Formula  Case  Theory  Remark  Result
the reaction RhF5* + AlH3F* → RhHF5* + AlH2F* on Rh(111)  -  RPBE//rev-vdW-DF2  this method puts whole depositions too far uphill; a bond is so stretched that an adsorbate may be little more than its pieces  energy of reaction with all species adsorbed separately 0.82 eV
H-covered Ge(001)-2×1  reaction C (second layer) + Ge (top layer) → C (top layer) + Ge (second layer) (direct exchange between the top two layers; the two bonded atoms swap places directly, with no adatom or vacancy to help), 2.56 nm² cell  r²SCAN+rVV10  not checked against measurements  reaction energy, E(products) − E(reactants) -0.92 eV
CHCHCC* fragmentation step giving C<sub>2</sub>H<sub>2</sub>* + C2* on an Mo(111) slab  -  r²SCAN+rVV10//rev-vdW-DF2  not checked against measurements  energy of reaction with all species adsorbed separately -0.75 eV
CH<sub>3</sub>CH(CH<sub>3</sub>)NCCHNC(C)CH<sub>3</sub>* fragmentation step giving CH<sub>3</sub>CH(CH<sub>3</sub>)NCCHN* + CH<sub>3</sub>CC* on a CoAl(110) slab with an Al/Co mixed termination  -  rev-vdW-DF2  not checked against measurements  energy of reaction with all species adsorbed separately 0.05 eV
hydroxyl-terminated α-Al<sub>2</sub>O<sub>3</sub>(0001), 15.3 bridging OH per nm²  reaction O-H* + Ta(NMe2)5 → O-Ta(NMe2)4* + HNMe2 (first ligand exchange), 1.37 nm² surface cell  ωB97M-V//r²SCAN+rVV10  not checked against measurements; other bonds change too  energy change on going from the separated reactants to the separated products -0.28 eV
amorphous Ta2O5  reaction Ta-O + HF → Ta-F + H-O of one molecule with one Ta-O bond, at one 2.06 Å bond picked for a low transition state, with the attacked Ta bonded to 5 O, and the leaving O to 2 Ta at an angle of 139° to the bond  r²SCAN+rVV10  this method missed its lab check on reaction energies; a learned potential made the glass; other bonds change too; the search is unsure in glasses with a metal; the attacked bond doesn't fully break  overall reaction energy from the free gas molecule and guest-free glass to the product (negative if downhill) -0.91 eV
F/Si<sub>0.5</sub>Ge<sub>0.5</sub>(100)-(2×1) at a coverage of one F on each dimer atom  etch step (*Si)2SiF2 → the surface without it + SiF2(g) (SiF2 leaving; once the site has reacted with 1 F2), Si site with initial bond lengths Si–F 1.59 and 1.59 Å, Si–Si 2.34 and 2.34 Å, cleavage of the 2.34 Å bond, 1.22 nm² surface cell  r²SCAN+rVV10  this method missed its lab check on desorption; one random arrangement of the alloy  reaction energy (products separated) 3.37 eV
the reaction Al(N(CH3)3)* → Al* + N(CH3)3* on Ni(111)  -  optB88-vdW//rev-vdW-DF2  this method puts whole depositions too far uphill  energy of reaction with all species adsorbed separately 0.28 eV
conversion of surface-bound cyclo[CH(O)CH<sub>2</sub>CH<sub>2</sub>CHCHCH<sub>2</sub>CH<sub>2</sub>CH] to cyclo[CCH<sub>2</sub>CH<sub>2</sub>CH(O)CHCH<sub>2</sub>CH<sub>2</sub>CH] by O adatoms, with OH* as co-product, on Ru(0001)  -  RPBE//rev-vdW-DF2  not checked against measurements  energy of reaction with all species adsorbed separately 0.30 eV
W (110), bare  reaction RuCpEt(CO)2 → C9H9O2Ru* + H* (by C-H scission; RuCpEt(CO)2 = dicarbonyl(cyclopentadienyl)(ethyl)ruthenium), 1.13 nm² supercell  rev-vdW-DF2//r²SCAN+rVV10  not checked against measurements  annealed-surface reaction energy, separated reactants to adsorbed products -4.57 eV
OH-covered Cu<sub>2</sub>O(100) (5.6 bridging OH per nm²), a model for native Cu oxide  reaction O-H* + HfCpCl3 → O-HfCl3* + CpH (HfCpCl3 = trichloro(cyclopentadienyl)hafnium), 1.43 nm² supercell  optB88-vdW//r²SCAN+rVV10  not checked against measurements  E(adsorbed products) − E(separated reactants) -1.03 eV; ΔE<sub>r</sub> for non-interacting reactants going to non-interacting products -0.79 eV; byproduct desorption energy, E<sub>des</sub> 0.24 eV
bare Si(100) in the p(2×2) buckled-dimer reconstruction  reaction Ge2H6 → GeH2(GeH3)* + H*, 1.18 nm² supercell  rev-vdW-DF2//r²SCAN+rVV10  not checked against measurements  E(adsorbed products) − E(separated reactants) -2.25 eV
the reaction CH3CH2C(O)CHCCHC* + O* → CH3CH2C(O)CHCCC* + OH* on Ir(211)  -  rev-vdW-DF2  not checked against measurements  energy of reaction with all species adsorbed separately 0.46 eV
the reaction BN* → B* + N* on Ni-terminated δ-Ni2Si(100) (axes b < a < c)  -  rev-vdW-DF2  not checked against measurements  energy of reaction with all species adsorbed separately 1.18 eV
the reaction Si2H6* → SiH3SiH2* + H* on Si-terminated TaSi2(10-12)  -  r²SCAN+rVV10//rev-vdW-DF2  not checked against measurements; an adsorbate has partly split  energy of reaction with all species adsorbed separately -0.55 eV
glassy HfO<sub>2</sub>  reaction Hf-O + HCl → Hf-Cl + H-O of one molecule with one Hf-O bond, for cleavage of one 2.21 Å bond selected for a low transition-state energy, where the attacked Hf has 7 O neighbors and the departing O has 3 Hf neighbors, with angles of 93° and 122° to the bond at that O  PBE0-D3(BJ) on r²SCAN+rVV10 geometries  the same calculation in r2SCAN+rVV10 missed its lab check on reaction energies; a learned potential made the glass; other bonds change too; the search is unsure in glasses with a metal; the molecule falls apart with no barrier; the attacked bond doesn't fully break; includes a lasting rearrangement of the glass  overall reaction energy from the free gas molecule and guest-free glass to the product (negative if downhill) 0.64 eV